We ran r2SCAN+rVV10 on an I atom (bonded to 3 W of the surface) of reacted HI (split into I (on W) and H (on W)) on bare W(110) surface (adsorbed at a surface density of 0.88 × 10¹⁴ per cm²) (remark: other products may be lower) and found that its closest I–W contact distance to the surface is 2.83 Å, its length of the longest bond from iodine to surface tungsten is 2.85 Å and its Δz above the uppermost heavy atom of the adsorbate-free surface is 2.3 Å.